Within r2SCAN, an O atom (bonded to 4 In; to 3 In without the defect; 3.08 Å from the defect) at interstitial H (charge -1; as a hydroxyl; nearest metals In at 2.3 Å, In at 2.6 Å, In at 2.7 Å, In at 2.8 Å and In at 3.0 Å) in amorphous In2O3 (remark: such values missed their lab check; a learned potential made the glass; it may ionize in a larger cell; metals trap two of the electrons, and in HSE06 such forms are almost never as stable as charge +1; includes a lasting rearrangement of the glass) is found to have a ¹⁷O QCC (C_Q) of 3.77 MHz and a η (EFG) of 0.87. the MoOCl₂ adsorbate on the Si termination of hexagonal MoSi₂(101̄1) was studied in rev-vdW-DF2 (remark: this method missed its lab check on binding energies), where its adsorption free energy in the harmonic approximation at 200 °C and 10 Pa equals -2.82 eV, its adsorption free energy in the harmonic approximation at 300 °C and 10 Pa equals -2.51 eV and its adsorption free energy in the harmonic approximation at 400 °C and 10 Pa equals -2.21 eV.